SnGe2Si4C3 [Cm, #8] by DFT (r2SCAN) (remark: doubtful: the cell and its end members may not have kept one structure) → mixing energy relative to Sn3Si4C3 and Ge3Si4C3 in the Cm structure 9.298 meV atom⁻¹